At the r²SCAN level, CuOI in Pna21 (remark: doubtful: the gap is so narrow that the bands may be crossed or inverted) shows a calculated band gap E<sub>g</sub> of 0.08 eV.